Simulation summary

r²SCAN predicts that an O atom (bonded to 1 In and 2 Zn at 1.88 to 2.04 Å) in amorphous InGaZnO₄ quenched at 270 K/ps (sample 2, generated by quenching, no defect introduced) (remark: such values missed their lab check; a learned potential made the glass) has a ¹⁷O quadrupolar coupling constant C_Q of 5.24 MHz and an asymmetry parameter η of the electric field gradient tensor of 0.49.